Calculated properties

When As1 K3 P2 [C2/c] is calculated with DFT-LDA (remark: doubtful), the hole conductivity effective mass (directional harmonic mean) is 2.536 m₀.

When YAu2Cu3O6 [C2/m] is calculated with r2SCAN meta-GGA (remark: doubtful), the hole conductivity effective mass (directional harmonic mean) is 3.393 m₀.

We ran r2SCAN meta-GGA on zircon-type bismuth orthovanadate ((001)-plane biaxial strain: +1.2%) and found that its hole conductivity effective mass (directional harmonic mean) is 0.813 m₀, its E_strain is 2.125 meV/atom and its average in-plane stress (tensile positive) is 2.202 GPa.

We ran mBJ on ordered CuIn₀.₅Al₀.₅O₂ [P2/m] (at a pressure of 1.5 GPa) (remark: doubtful) and found that its hole conductivity effective mass (directional harmonic mean) is 1.364 m₀.

When C₈H₄As₂ [P2₁/c] (at a pressure of 4 GPa) is calculated with TASK, the hole conductivity effective mass (directional harmonic mean) is 0.808 m₀.

When ordered In₀.₄Al₀.₆N [C2/m] ((001)-plane biaxial strain: -1%) is calculated with TM, the hole conductivity effective mass (directional harmonic mean) is 0.597 m₀.

When wurtzite zinc telluride (+2% [112̄0] uniaxial strain) is calculated with GLLB-SC, the hole conductivity effective mass (directional harmonic mean) is 0.272 m₀. In the lab, unstrained ZnTe (phase not stated) shows a hole mass of 0.6 m_e (weighted average).

When B2 O9 S2 [C2] (at a pressure of 6 GPa) is calculated with PBEsol+D3(BJ), the hole conductivity effective mass (directional harmonic mean) is 2.267 m₀.

We ran r2SCAN+D3(BJ) on ordered MgSe₀.₁₂₅Te₀.₈₇₅ [Fmm2] ((100)-plane biaxial strain: +1.5%) and found that its hole conductivity effective mass (directional harmonic mean) is 0.715 m₀.

When hexagonal cadmium selenide (+6.75% [112̄0]/[0001] shear strain) is calculated with r2SCAN meta-GGA, the hole conductivity effective mass (directional harmonic mean) is 0.275 m₀, the E_strain is 5.263 meV/atom and the shear stress is 0.865 GPa. When unstrained CdSe (P63mc) is measured, the hole mass is 0.6 m_e (density-of-states).

When H2 O1 Se1 [Pca2₁] is calculated with r2SCAN+D3(BJ), the hole conductivity effective mass (directional harmonic mean) is 3.228 m₀.

We ran HSE03 on RbCaH3 [Pm-3m] (+2.4% biaxial strain in the (001) plane, other dimensions held) (remark: doubtful) and found that its hole conductivity effective mass (directional harmonic mean) is 4.441 m₀.

When ordered ZrSnS₃.₅Se₀.₅ [Cm] is calculated with r2SCAN meta-GGA, the hole conductivity effective mass (directional harmonic mean) is 0.726 m₀.

We ran rSCAN on PbZrP2O8 [C2/m] (on the lattice of BaZrP2O8) (remark: doubtful) and found that its hole conductivity effective mass (directional harmonic mean) is 3.131 m₀.

When Cs2K2HfSe4 [C222] is calculated with DFT-LDA (remark: doubtful), the hole conductivity effective mass (directional harmonic mean) is 3.111 m₀.

We ran MS1 on Cl6 Cu1 Li1 Pb2 [R3] (remark: doubtful) and found that its hole conductivity effective mass (directional harmonic mean) is 4.848 m₀.